Computed values

## Sn4SSeTe2 (Pmm2)
PET-MAD-S 1.6 (machine-learned potential) results
volume: 29.8 Å³/atom

## Ga2PSb (P-4m2), +3% biaxial strain in the (001) plane
DFT-r2SCAN results
volume: 25.1 Å³/atom

## CeOTe (F-43m)
DFT-PBEsol results
volume: 24.3 Å³/atom

## Co3Cu4 (R-3m)
PET-OMat-S (machine-learned potential) results
lowest optical phonon at the zone centre (negative if imaginary): 52.62 cm⁻¹

## IrPt2PdSi4 (Pm)
PET-OMAD-S (machine-learned potential) results
lowest optical phonon at the zone centre (negative if imaginary): 56.61 cm⁻¹

## MgCu2SiO4 (P-3m1)
PBE+U+D3 results
remark: doubtful
density of states within about 0.2 eV of the Fermi level: 0.299 states/eV per atom

## NiPdGeSi (Pmn2_1)
DFT-r2SCAN results
volume: 14.1 Å³/atom

## PbSi3CGe3 (Pmm2), +1% biaxial strain in the (100) plane
revTPSS results
density of states within about 0.2 eV of the Fermi level: 0.202 states/eV per atom